First-principles data

| formula | system | theory | remark | result |
|---|---|---|---|---|
| Ga2O3 (amorphous) | Ga atom (bonded to 4 O; 3.59 Å from the defect) at an O vacancy (charge 0; the missing O was bonded to 3 Ga; nearest metals Ga at 1.4 Å, Ga at 1.5 Å, Ga at 2.3 Å, Ga at 3.2 Å and Ga at 3.6 Å) | HSE06 on r2SCAN geometries | such values missed their lab check; a learned potential made the glass | quadrupole coupling C_Q of ⁷¹Ga -14.0 MHz |
| amorphous InGaZnO_x (In/Ga/Zn molar ratio 1/3/2) | Ga atom (bonded to 4 O; 2.38 Å from the defect) at an O vacancy (charge +2; the missing O was bonded to 2 In and 1 Ga; nearest metals Ga at 2.0 Å, Ga at 2.4 Å, In at 2.4 Å, In at 3.0 Å and Ga at 3.0 Å) | HSE06 on r2SCAN geometries | such values missed their lab check; a learned potential made the glass; includes a lasting rearrangement of the glass | quadrupole coupling C_Q of ⁷¹Ga 21.5 MHz |
| a-InGaZnO4 obtained at a quenching rate of 270 K ps⁻¹ | Ga atom (bonded to 4 O; 3.17 Å from the defect) at interstitial H (charge -1; as H on metal; nearest metals In at 1.8 Å, Zn at 2.0 Å, Zn at 2.5 Å, Ga at 3.2 Å and Zn at 3.2 Å) | r²SCAN | such values missed their lab check; a learned potential made the glass; usually not the lowest form at this charge; includes a lasting rearrangement of the glass | quadrupole coupling C_Q of ⁷¹Ga 15.8 MHz; field-gradient asymmetry η 0.65 |
| a-GaZnO (Ga:Zn = 2:1) | Ga atom (bonded to 4 O at 1.79 to 1.90 Å), defect-free quenched configuration #1 | LAK on r2SCAN geometries | such values missed their lab check; a learned potential made the glass | quadrupole coupling C_Q of ⁷¹Ga -20.2 MHz |
| amorphous In-Ga oxide (In:Ga = 1:2) | Ga atom (bonded to 5 O; to 6 O without the defect; 3.05 Å from the defect) at interstitial H (charge -1; as a hydroxyl; nearest metals In at 2.6 Å, In at 2.7 Å, Ga at 2.9 Å, Ga at 3.0 Å and Ga at 3.2 Å) | HSE06 on r2SCAN geometries | such values missed their lab check; a learned potential made the glass; metals trap two of the electrons, and in HSE06 such forms are almost never as stable as charge +1; includes a lasting rearrangement of the glass | quadrupole coupling C_Q of ⁷¹Ga 31.8 MHz |
| amorphous In-Ga-Zn oxide (In:Ga:Zn = 1:1:2) | Ga atom (bonded to 4 O; 2.81 Å from the defect) at an O vacancy holding two H (charge +2; as one H on metal and a hydroxyl; the missing O was bonded to 1 In and 3 Zn; nearest metals Zn at 2.0 Å, Zn at 2.0 Å, In at 2.1 Å, Zn at 2.4 Å and Zn at 3.6 Å) | LAK on r2SCAN geometries | such values missed their lab check; a learned potential made the glass | quadrupole coupling C_Q of ⁷¹Ga -28.0 MHz |
| amorphous InGaZnO_x (In/Ga/Zn molar ratio 2/1/1) | Ga atom (bonded to 4 O and 1 H; to 5 O without the defect; 1.71 Å from the defect) at interstitial H (charge -1; as H on metal; nearest metals Ga at 1.7 Å, Ga at 1.7 Å, Ga at 2.8 Å, Ga at 3.1 Å and Zn at 3.3 Å) | r²SCAN | such values missed their lab check; a learned potential made the glass; usually not the lowest form at this charge | quadrupole coupling C_Q of ⁷¹Ga 12.1 MHz; field-gradient asymmetry η 0.63 |
| a-InGaO (In:Ga = 2:1) | Ga atom (bonded to 4 O at 1.83 to 1.85 Å), defect-free quenched configuration #1 | HSE06 on r2SCAN geometries | such values missed their lab check; a learned potential made the glass | quadrupole coupling C_Q of ⁷¹Ga -9.7 MHz |
| amorphous InGaZnO_x (In/Ga/Zn molar ratio 2/2/1) | Ga atom (bonded to 5 O at 1.85 to 2.04 Å) (the higher in coupling of 2 such), defect-free quenched configuration #6 | r2SCAN with semicore states | such values missed their lab check; a learned potential made the glass; the sign means little, as η is near 1 | quadrupole coupling C_Q of ⁷¹Ga -17.7 MHz |
| a-InGaO (In:Ga = 3:1) | Ga atom (bonded to 4 O; 3.43 Å from the defect) at an O vacancy holding one H (charge +1; as H on metal; the missing O was bonded to 3 In and 1 Ga; nearest metals In at 2.1 Å, In at 2.4 Å, In at 2.5 Å, Ga at 3.2 Å and Ga at 3.4 Å) | LAK on r2SCAN geometries | such values missed their lab check; a learned potential made the glass; includes a lasting rearrangement of the glass | quadrupole coupling C_Q of ⁷¹Ga 16.0 MHz |
| amorphous In-Ga-Zn oxide (In:Ga:Zn = 4:2:3) | Ga atom (bonded to 4 O; to 5 O without the defect; 2.21 Å from the defect) at an O vacancy (charge +2; the missing O was bonded to 1 In, 2 Ga and 1 Zn; nearest metals In at 2.2 Å, Ga at 2.2 Å, Ga at 2.4 Å, Zn at 3.1 Å and Ga at 3.2 Å) | LAK on r2SCAN geometries | such values missed their lab check; a learned potential made the glass; the structure isn't a minimum in HSE06 | quadrupole coupling C_Q of ⁷¹Ga -24.6 MHz |
| a-InGaO (In:Ga = 1:5) | Ga atom (bonded to 4 O; 3.05 Å from the defect) at an O vacancy holding one H (charge -1; as H on metal; the missing O was bonded to 3 Ga; nearest metals Ga at 1.6 Å, In at 1.8 Å, Ga at 2.1 Å, Ga at 3.1 Å and Ga at 3.4 Å) | HSE06 on r2SCAN geometries | such values missed their lab check; a learned potential made the glass; metals trap two of the electrons, and in HSE06 such forms are almost never as stable as charge +1 | quadrupole coupling C_Q of ⁷¹Ga -24.9 MHz |
| a-InGaO (In:Ga = 1:1) | Ga atom (bonded to 5 O; 2.42 Å from the defect) at interstitial H (charge +1; as a hydroxyl; nearest metals Ga at 2.4 Å, In at 2.6 Å, In at 2.6 Å, In at 2.9 Å and In at 3.2 Å) | LAK on r2SCAN geometries | such values missed their lab check; a learned potential made the glass | quadrupole coupling C_Q of ⁷¹Ga -26.5 MHz |
| amorphous InGaZnO_x (In/Ga/Zn molar ratio 3/1/2) | Ga atom (bonded to 4 O; 3.94 Å from the defect) at an O vacancy holding two H (charge +2; as one H on metal and a hydroxyl; the missing O was bonded to 1 In, 1 Ga and 2 Zn; nearest metals Zn at 1.7 Å, Ga at 2.0 Å, Zn at 2.1 Å, In at 3.0 Å and Ga at 3.4 Å) | HSE06 on r2SCAN geometries | such values missed their lab check; a learned potential made the glass; includes a lasting rearrangement of the glass | quadrupole coupling C_Q of ⁷¹Ga -19.2 MHz |